{"formula": "Si(110) (rest of the surface covered with H)", "case": "reaction GeH3SiH3(g) → GeH3* + SiH3* (dissociative adsorption) at two bonded surface atoms (bare Si and bare Si), 1.25 nm² cell", "xc": "transition-state theory on rev-vdW-DF2//r2SCAN+rVV10", "remark": "r2SCAN+rVV10 missed its lab check on barriers; a lower path may exist", "common logarithm of the reaction rate in s⁻¹ per open site under 1 Torr of reactant gas at 400 °C": 0.2, "common logarithm of the reaction rate in s⁻¹ per open site under 1 Torr of reactant gas at 600 °C": 0.5, "common logarithm of the reaction rate in s⁻¹ per open site under 1 Torr of reactant gas at 800 °C": 0.7, "common logarithm of the reaction rate in s⁻¹ per open site under 1 Torr of reactant gas at 1000 °C": 0.9, "decadic logarithm of the unimolecular rate constant (s⁻¹) for reaction of the adsorbed complex at 400 °C": 7.7, "decadic logarithm of the unimolecular rate constant (s⁻¹) for reaction of the adsorbed complex at 600 °C": 8.8}
{"formula": "α-cristobalite SiO2(101) with 4.9 single silanols per nm²", "case": "etch step (*O)3SiF + H2(g) → (*O)2SiHF + *OH (H2 breaking the Si-O back bond), 1.63 nm² cell", "xc": "transition-state theory on rev-vdW-DF2//r2SCAN+rVV10", "remark": "r2SCAN+rVV10 missed its lab check on barriers", "log10 of the elementary-step rate per free surface site in s⁻¹ from the gas at p = 1 Torr and T = 25 °C": -37.2, "log10 of the elementary-step rate per free surface site in s⁻¹ from the gas at p = 1 Torr and T = 250 °C": -19.6, "log10 of the elementary-step rate per free surface site in s⁻¹ from the gas at p = 1 Torr and T = 600 °C": -10.2}